Computed values

B1 MgO, C on the O site, overall spin moment 1 μB when the defect charge is +3, 2 μB when it is +2, metastable arrangement when it is +3; HISS (remark: it has rearranged away from the named sites; one charge is never the lowest (negative U); such values missed their lab check); relaxation energy (charge +3, from the geometry of charge +2): 1.99 eV; relaxation energy (charge +2, from the geometry of charge +3): 2.65 eV
amorphous indium zinc oxide (In:Zn = 1:2 in atomic ratio) with interstitial chlorine, site-averaged; DD-PBE0 + transition-state theory with r2SCAN prefactors (remark: a learned potential made the glass; not checked against measurements; a lower hop is often missed; one hop doesn't show how mobile it is); log10 of the lowest-barrier hop's rate per second (charge -1, Cl moves to another place, at 100 °C): -1.8; log10 of the lowest-barrier hop's rate per second (charge -1, Cl moves to another place, at 250 °C): 2.2; log10 of the lowest-barrier hop's rate per second (charge -1, Cl moves to another place, at 400 °C): 4.5
cleavage of N₂H₄* to 2 NH₂* on Mo(110) at 2.3 EtCp nm⁻² precoverage, periodic surface cell of 1.75 square nanometres; RPBE//rev-vdW-DF2 (remark: any barrier to entering the layer is left out); energy of the transition state relative to the gas-phase reactant: 0.73 eV
an extra Ge atom in amorphous TiB2, relaxed from the largest voids, mean over sites; RPBE on r2SCAN geometries (remark: not checked against measurements; a learned potential made the glass; the glass settled further at some sites; an estimate, as the glass settled further at some sites); solution energy (against bulk Ge): 1.04 eV
a-InGaZnO₄ at a low density of 5.24 g/cm³, Ga atom (neighbours O at 1.83, 1.83 and 1.84 Å; nearest metal Zn at 2.89 Å; 1.68 Å from the defect) with the most spin in its sphere at an O vacancy with one H 2.5 Å away (charge 0; as H on metal; the missing O was bonded to 1 Ga and 2 Zn; the metals nearest to the vacant site are Ga at 1.7 Å, Zn at 1.8 Å, Zn at 2.2 Å, Ga at 3.5 Å and Zn at 3.6 Å); LAK on r2SCAN geometries (remark: not checked against measurements; a learned potential made the glass; the isotropic part lacks core polarization; this form is never the stable one in HSE06); isotropic ⁶⁹Ga hyperfine coupling: 1019 MHz; principal ⁶⁹Ga hyperfine value (smallest in size): 958 MHz; principal ⁶⁹Ga hyperfine value (middle in size): 959 MHz; principal ⁶⁹Ga hyperfine value (largest in size): 1141 MHz
regular Sn-Al bond near the interface of amorphous Al₂O₃ on SnO(001), in the SnO, 0.7 Å away from interface 1, site bonded to 1 aluminum and 4 oxygen atoms; TASK (remark: one site in one model; shallow levels aren't counted); stable charge across the gap of SnO: 0.00 e
unpassivated tetragonal W₂N(001) slab with the β-Mo₂N structure, ordered monolayer of the amine C8H19N (R-NH2 → RNH2*, R = octyl); BEEF-vdW on rev-vdW-DF2 geometries (remark: not checked against measurements; the uncoated surface has a lower, rebuilt form; a small difference, which magnifies errors); reaction energy per added molecule (on going from 3.64 to 5.46 per nm², negative if favourable): -1.0 eV
α-cristobalite SiO2(101) with 4.9 single silanols per nm², reaction O-SiH(NMe2)2* + H2O → O-Si(NMe2)2(OH)* + H2 (co-reactant's ligand exchange; following O-H* + SiH(NMe2)3 → O-SiH(NMe2)2* + HNMe2; the grafted Si is bonded to one O of the surface), 1.63 nm² cell; r2SCAN+rVV10; highest occupied level of the slab (before the step, relative to vacuum): -5.45 eV; lowest unoccupied level of the slab (before the step, relative to vacuum): -1.02 eV; change in the cell's outward dipole (at the transition state, from the surface before the step): 0.00 e Å